DFT results

Compound	Functional	Valence band offset ΔE_v (positive if lower in the substrate) [eV]	Conduction band offset ΔE_c (positive if lower in the substrate) [eV]
Fm-3m ZrO2(111) on R-3m GaGeTe(0001)	r2SCAN+rVV10 with HSE06 band edges	-3.33	0.859
CaMg₂Sb₂(0001) covered by NaCl(100)	r2SCAN+rVV10 with HSE06 band edges	-4.90	0.613